First-principles data

* amorphous Si3N4, interstitial Cl, mean over sites, Fermi level at the valence band's top, against Cl2 molecules: r2SCAN meta-GGA (remark: the same calculation in HSE06 failed its lab check in oxides; a learned potential made the glass) defect formation energy (q = +1) 0.71 eV, defect formation energy (q = 0) 1.29 eV, defect formation energy (q = -1) 1.72 eV
* amorphous Hf2Si2O5N2, Ge on Si's site, mean over sites, Fermi level at the valence band's top, against Ge and Si: r2SCAN meta-GGA (remark: the same calculation in HSE06 failed its lab check in oxides; a learned potential made the glass) defect formation energy (q = +1) 3.10 eV, defect formation energy (q = 0) 3.15 eV, defect formation energy (q = -1) 6.14 eV, defect formation energy (q = -2) 8.09 eV
* a-SiO₂, Li interstitial, site-averaged, E_F at the VBM, referenced to bcc Li: r2SCAN meta-GGA (remark: the same calculation in HSE06 failed its lab check; a learned potential made the glass) defect formation energy (q = +1) -4.77 eV, defect formation energy (q = 0) 0.92 eV
* amorphous Al2O3, interstitial Na, mean over sites, Fermi level at the valence band's top, against bcc Na: r2SCAN meta-GGA (remark: the same calculation in HSE06 failed its lab check; a learned potential made the glass) defect formation energy (q = +1) -2.75 eV, defect formation energy (q = 0) 1.57 eV
* amorphous Ga2O3, I on O's site, mean over sites, Fermi level at the valence band's top, against solid I2 and O2 molecules: r2SCAN meta-GGA (remark: the same calculation in HSE06 failed its lab check; a learned potential made the glass) defect formation energy (q = +1) 3.15 eV, defect formation energy (q = -1) 9.02 eV
* a-La₂O₃, substitutional Pt impurity at the La site, site-averaged, E_F at VBM, μ from fcc Pt and dhcp La: r2SCAN meta-GGA (remark: the same calculation in HSE06 failed its lab check; a learned potential made the glass) defect formation energy (q = +1) 6.51 eV, defect formation energy (q = 0) 7.58 eV, defect formation energy (q = -1) 8.62 eV, defect formation energy (q = -2) 10.90 eV, defect formation energy (q = -3) 12.47 eV
* a-HfO₂, substitutional Bi impurity at the Hf site, site-mean value, ε_F = 0 at VBM, reference phases: bismuth (rhombohedral), hafnium (hcp): r2SCAN meta-GGA (remark: the same calculation in HSE06 failed its lab check; a learned potential made the glass) defect formation energy (q = +1) 7.88 eV, defect formation energy (q = 0) 8.89 eV, defect formation energy (q = -1) 9.72 eV, defect formation energy (q = -2) 13.75 eV
* a-Si₂N₂O, substitutional Cd impurity at the Si site, averaged over sites, E_F = E_VBM, μ_Cd from hcp Cd and μ_Si from elemental Si: r2SCAN meta-GGA (remark: the same calculation in HSE06 failed its lab check in oxides; a learned potential made the glass) defect formation energy (q = 0) 7.10 eV, defect formation energy (q = -1) 7.93 eV, defect formation energy (q = -2) 9.07 eV
* a-ZnSnO₃, C interstitial, site-averaged, E_F at VBM, referenced to graphite: r2SCAN meta-GGA (remark: the same calculation in HSE06 failed its lab check; a learned potential made the glass; only 3 of 6 sites gave a value) defect formation energy (q = -1) 4.96 eV
* a-SrTiO₃, F interstitial, mean across sites, Fermi energy at the valence band edge, with molecular F₂ as the reference state: r2SCAN meta-GGA (remark: the same calculation in HSE06 failed its lab check; a learned potential made the glass) defect formation energy (q = 0) -2.09 eV, defect formation energy (q = -1) -1.70 eV
* amorphous Si4O5N2, N on O's site, mean over sites, Fermi level at the valence band's top, against N2 molecules and O2 molecules: HSE06 hybrid DFT (remark: this method failed its lab check in oxides; a learned potential made the glass; HSE06 spreads holes too much in silica) defect formation energy (q = +1) 5.02 eV, defect formation energy (q = 0) 5.31 eV, defect formation energy (q = -1) 7.22 eV
* amorphous La2Si2O7, Zn on La's site, mean over sites, Fermi level at the valence band's top, against hcp Zn and double hcp La: r2SCAN meta-GGA (remark: the same calculation in HSE06 failed its lab check; a learned potential made the glass) defect formation energy (q = 0) 7.48 eV, defect formation energy (q = -1) 7.98 eV
* a-Al₂SiO₅, substitutional F impurity at the O site, site mean, ε_F = ε_VBM, chemical potentials taken from the total energies of the F₂ and O₂ molecules: HSE06 hybrid DFT (remark: this method failed its lab check; a learned potential made the glass; HSE06 spreads holes too much in silica) defect formation energy (q = +1) -2.32 eV, defect formation energy (q = -1) 5.90 eV
* a-SnO₂, substitutional Ge impurity at the Sn site, mean over sites, Fermi level at the valence band's top, against Ge and grey Sn: r2SCAN meta-GGA (remark: the same calculation in HSE06 failed its lab check; a learned potential made the glass) defect formation energy (q = +1) -0.07 eV, defect formation energy (q = 0) 0.09 eV
* a-LaAlO₃, F interstitial, mean across sites, Fermi energy at the valence band edge, with molecular F₂ as the reference state: r2SCAN meta-GGA (remark: the same calculation in HSE06 failed its lab check; a learned potential made the glass) defect formation energy (q = 0) -2.25 eV, defect formation energy (q = -1) -1.89 eV
* a-InGaZnO₄, O vacancy, mean across sites, Fermi energy at the valence band edge, with molecular O₂ as the reference state: r2SCAN meta-GGA (remark: the same calculation in HSE06 failed its lab check; a learned potential made the glass; only 2 of 12 sites gave a value) defect formation energy (q = -2) 8.85 eV